DFT results

compound  case  method  remark  result
Cl_Cu substitution at the metastable configuration of the coincidence-site-lattice interface between Al-terminated θ-CuAl$_2$(001) and N-terminated WC-type TaN(0001)  one solute atom per 1.08 nm², matched at 3:15 surface cells, rotated by 15°, TaN strained by 0.1% and -3.7%  DFT (r2SCAN)  not checked against measurements; an idealized interface, with no sites tried inside the TaN; the clean interface may be only metastable; a lower structure may exist; the fracture surfaces are metastable; a lower, rearranged form isn't counted; may depend strongly on the coverage; the conductor would break within itself first  free-surface segregation energy from its most stable form, off the lattice sites beside an empty Cu site, in bulk CuAl2 (negative if bound) (solute on the CuAl2 fracture surface) -3.99 eV
amorphous InGaZnO$_4$ slab bearing 6.9 OH per square nanometer of surface  band of the Ga-O stretch of O bonded to Ga and Si (one mode per cell) at the reacting site before the step O-H* + O-SiH2(NHtBu)* → (O)2SiH2* + tBuNH2 (earlier: SiH2(NHtBu)2 binds at O-H and loses NHtBu as tBuNH2), 1.2 nm² cell  DFT-PBEsol  not checked against measurements; one small patch, and a learned potential made the glass  infrared intensity (per cell, field normal to the surface) 0.8 km/mol